PET-OMat-S (machine-learned potential) run on Sc2Ni2BiSb (space group R3m, #160), neutral Sb on the Sc site (10-fold site), 24 atoms per supercell, pure elements as reference finished: formation energy = 2.95 eV
PBEsol run on Pb2CdSe2Te (space group Immm, #71), neutral Se on the Cd site, 30 atoms per supercell, pure elements as reference finished: formation energy = 1.59 eV
PET-OMat-S (machine-learned potential) run on Sc5CuS8 (space group F-43m), neutral S vacancy (next to 4 Sc), 28-atom cell, from the pure elements finished: formation energy = 4.15 eV
r2SCAN run on NbW4Mo (space group P3m1, #156), neutral W vacancy (next to 8 W), 36 atoms per supercell, pure elements as reference finished: formation energy = 4.52 eV
r²SCAN+rVV10 run on Sc2Br2Cl (space group C2/m, #12), neutral interstitial Li, 30 atoms per supercell, pure elements as reference finished: formation energy = -0.36 eV
MACE-MPA-0+D3(BJ) (machine-learned potential) run on Ba2TiSe4 (space group P2_1/m, #11), neutral Ba vacancy (11-fold site), 28 atoms per supercell, pure elements as reference finished: formation energy = 5.95 eV
MACE-MPA-0 (machine-learned potential) run on LaRh2CoGa4 (space group R-3m, #166), neutral Ga on the La site, 32 atoms per supercell, pure elements as reference finished: formation energy = 2.63 eV
HSE06 run on Ga8P7As (space group R3), neutral Ga vacancy (site 4 of 4), 32-atom cell, from the pure elements (remark: doubtful: it includes the strain energy of another functional's geometry) finished: formation energy = 3.35 eV
optB88-vdW run on TaW2MoS8 (space group P1, #1), neutral S vacancy (site 6 of 8), 24 atoms per supercell, pure elements as reference (remark: doubtful: it includes the strain energy of another functional's geometry) finished: formation energy = 3.11 eV
r2SCAN run on Sc3CoAl5 (space group Amm2, #38), neutral Co self-interstitial, 36 atoms per supercell, pure elements as reference finished: formation energy = 0.82 eV
AM05 run on AuCu2InS4 (space group I-42m, #121), neutral Cu vacancy, 32 atoms per supercell, pure elements as reference finished: formation energy = 1.37 eV
r²SCAN+rVV10 run on CsKZnSn (space group Ama2, #40), neutral Zn vacancy, 32 atoms per supercell, pure elements as reference finished: formation energy = 0.83 eV
r2SCAN run on InGa2AlP4 (space group I-4, #82), neutral Ga on the In site, 40 atoms per supercell, pure elements as reference finished: formation energy = -0.29 eV
r²SCAN+rVV10 run on Ac2MnO2Se2 (space group P-1, #2), neutral O self-interstitial, 28 atoms per supercell, pure elements as reference (remark: doubtful: it includes the strain energy of another functional's geometry) finished: formation energy = -1.19 eV
HSE06 run on Ba2Ga3Si (space group P-6m2, #187), neutral Ga vacancy (site 1 of 3), 24 atoms per supercell, pure elements as reference (remark: doubtful: it includes the strain energy of another functional's geometry) finished: formation energy = 1.59 eV
BEEF-vdW run on MoNbAs3 (space group C2/m, #12), neutral As vacancy (next to 3 Mo and 1 Nb), 30 atoms per supercell, pure elements as reference (remark: doubtful: it includes the strain energy of another functional's geometry) finished: formation energy = 2.59 eV
r²SCAN+rVV10 run on In6GaSb7 (space group P1, #1), neutral Sb on the In site (site 6 of 6), 28 atoms per supercell, pure elements as reference (remark: doubtful: it includes the strain energy of another functional's geometry) finished: formation energy = 1.68 eV
PET-MAD-S 1.6 (machine-learned potential) run on Hf2Ta3NbC6 (space group P-1, #2), neutral C self-interstitial, 24 atoms per supercell, pure elements as reference finished: formation energy = 4.68 eV
HSE06 run on Sc5Si2Sb (space group Fmmm), neutral Sb vacancy, 32-atom cell, from the pure elements (remark: doubtful: it includes the strain energy of another functional's geometry) finished: formation energy = 4.50 eV
LDA run on RbSnBi (space group P6_3mc, #186), neutral Rb vacancy, 24 atoms per supercell, pure elements as reference (remark: doubtful: it includes the strain energy of another functional's geometry) finished: formation energy = 2.00 eV
MACE-MPA-0 (machine-learned potential) run on Ca3YAl8 (space group P3m1, #156), neutral interstitial B, 36 atoms per supercell, pure elements as reference finished: formation energy = 1.61 eV
PET-OMat-S (machine-learned potential) run on MnNi5P (space group P4/mmm, #123), neutral Ni on the P site, 28 atoms per supercell, pure elements as reference finished: formation energy = 3.32 eV
r2SCAN run on PbBi2S4 (space group R-3m, #166), neutral Bi self-interstitial, 28 atoms per supercell, pure elements as reference (remark: doubtful: it includes the strain energy of another functional's geometry) finished: formation energy = 2.73 eV
SevenNet-0 (machine-learned potential) run on In6GaBi (space group P4/mmm, #123), neutral Ga self-interstitial, 32 atoms per supercell, pure elements as reference finished: formation energy = 0.23 eV
rVV10 run on AcBr2I (space group Cmcm), neutral Br-on-I antisite, 24-atom cell, from the pure elements finished: formation energy = -0.40 eV
r2SCAN run on ZnPbTi4N2 (space group P-6m2), neutral Ti vacancy (site 1 of 2), 32-atom cell, from the pure elements (remark: doubtful: it includes the strain energy of another functional's geometry) finished: formation energy = 3.35 eV
HSE06 run on Sc2S (space group P6_3mc, #186), neutral Sc vacancy (site 2 of 2), 24-atom cell, Sc-rich growth conditions (remark: doubtful: it includes the strain energy of another functional's geometry) finished: formation energy = 2.06 eV
r2SCAN run on Ba3Sn2BiO9 (space group P-3m1, #164), neutral Sn vacancy, 30 atoms per supercell, pure elements as reference (remark: doubtful: a missing or small moment may come from starting with too little spin, or none) finished: formation energy = 9.31 eV
r2SCAN run on TiFeCuAl (space group F-43m), neutral Cu-on-Ti antisite, 32-atom cell, from the pure elements finished: formation energy = -1.05 eV
LDA run on RbTl3I4 (space group Cmmm, #65), neutral I vacancy (next to 1 Rb and 5 Tl), 32 atoms per supercell, pure elements as reference (remark: doubtful: it includes the strain energy of another functional's geometry) finished: formation energy = 3.30 eV
HSE06 run on Sr2MgIr4Sb3 (space group P-4m2), neutral Sr vacancy, 30-atom cell, from the pure elements (remark: doubtful: it includes the strain energy of another functional's geometry) finished: formation energy = 3.36 eV
PBEsol run on MnPtNi2 (space group P4/mmm, #123), neutral Mn on the Pt site, 32 atoms per supercell, pure elements as reference finished: formation energy = 1.21 eV